DFT results

| Formula | Symmetry | Functional | Remark | Enthalpy of formation [eV/atom] |
|---|---|---|---|---|
| AlVC2 | R3m | AM05 | doubtful: it includes the strain energy of another functional's geometry | 0.23 |